{"compound": "HfW2VO8", "space_group": "P-4m2", "method": "WC", "total magnetic moment per atom [μ_B/atom]": 0.1}
{"compound": "SnPt2S6", "system": "ultrathin sheet", "method": "r²SCAN", "enthalpy of formation [eV/atom]": -0.5}